formula, space group, system, functional, remark, "average residual resistivity per at.% over crystal directions, dilute limit [μΩ cm per at.%]"
TiSi2, Cmcm, "off-center O on Si's site, the 4c Si site whose nearest neighbor is Si at 2.38 Å", RPBE + defect scattering theory, not checked against measurements, 41.3